crystal & case & method & result \\
\hline
clean Ge(100)-p(2×2) buckled-dimer surface after addition of 12.5 F atoms per nm² & recoil ejection of GeF from the surface, 5.754 eV recoil along the outward surface normal applied to GeF as a unit, 2 Ge-Ge and 2 Ge-F surface bonds, Ge 1.73 Å beneath the topmost atom, 1.28 nm² supercell, T = 0 K, single MD trajectory & r2SCAN molecular dynamics & largest displacement in the slab (as the GeF comes clear) 0.85 Å \\
initially clean TiN(100) with 8.4 Cl atoms added per nm² & recoil ejection of TiCl from the surface, recoil: 10.87 eV to whole TiCl, direction: outward normal, Ti-N bonds to surface: 5, depth of group's Ti below highest atom: 2.21 Å, cell: 0.71 nm², temperature: 0 K, one trajectory & r2SCAN molecular dynamics & largest displacement in the slab (as the TiCl comes clear) 0.76 Å \\